## ordered Cd₀.₂₅Zn₀.₇₅Se (P6₃mc), carriers: electrons
a thermal average over PBEsol's bands (fitted to HSE06's) results
HSE06 conductivity effective mass of electrons: 0.140 m_e

## SnGa₂BeAs₄ (I-4), carriers: electrons
a thermal average over PBEsol's bands (fitted to HSE06's, with spin-orbit coupling) results
HSE06 conductivity effective mass of electrons: 0.162 m_e

## ordered Cd₀.₅Zn₀.₅Se₀.₅S₀.₅ (R3m)
a thermal average over PBEsol's bands (fitted to HSE06's) results
HSE06 conductivity effective mass of electrons: 0.167 m_e

## HoTlS₂ (R-3m)
a thermal average over PBEsol's bands (fitted to HSE06's) results
HSE06 conductivity effective mass of electrons: 0.892 m_e

## ordered Hg₀.₂₅Cd₀.₇₅S (P-43m)
a thermal average over PBEsol's bands (fitted to HSE06's) results
HSE06 conductivity effective mass of electrons: 0.156 m_e

## CuAu-ordered AlCuSe₂ (P-4m2), carriers: electrons
a thermal average over PBEsol's bands (fitted to HSE06's, with spin-orbit coupling) results
HSE06 conductivity effective mass of electrons: 0.182 m_e

## ScTeI (Pmmn), carriers: electrons
a thermal average over PBEsol's bands (fitted to HSE06's, with spin-orbit coupling) results
HSE06 conductivity effective mass of electrons: 0.828 m_e

## Be3N2 (P63/mmc), carriers: electrons
a thermal average over PBEsol's bands (fitted to HSE06's) results
HSE06 conductivity effective mass of electrons: 0.345 m_e